CuPt-ordered GaAlAs2 by DFT-PBE -> calculated E_g 0.68 eV
tetragonal Ta2AgSb3 (space group P-4m2), Mg_Ag, sublattice concentration 1/4 by DFT (r2SCAN) -> near-Fermi-level density of states (DOS, window half-width ≈ 0.4 eV) 0.453 states/eV per atom
BeOs2Si (space group Fm-3m), (110) surface, 8.1 Å film by revPBE -> near-Fermi-level density of states (DOS, window half-width ≈ 0.2 eV) 0.728 states/eV per atom
tetragonal Cd4MgSe5 (space group I-4m2), (100) surface, film thickness 6.4 Å by MACE-MPA-0 (machine-learned potential) -> surface energy per unit area 0.32 J m-2
tetragonal ZnCaF4 (space group I41/a), (001) surface, film thickness 5.5 Å by DFT-PBEsol -> calculated smallest valence-to-conduction band gap at the same k-point 5.135 eV
TaSnS2Se2 (space group Pm), Cl substituting for Se (next to 2 Sn and 1 Ta), 1 in 8 by r²SCAN+D3(BJ) -> energy of substitution -1.08 eV
Si6CN7 (space group Pm), far pair by DFT (LDA) (remark: doubtful: the moment doesn't fit the electron count, so bands are partly filled on this k-mesh) -> total magnetic moment per cell 1.845 μB, highest spin moment of any atom 0.337 μB
orthorhombic ZrHfN (space group Cmmm), (010) surface, film thickness 3.8 Å by DFT-PBE -> near-Fermi-level density of states (DOS, window half-width ≈ 0.2 eV) 0.906 states/eV per atom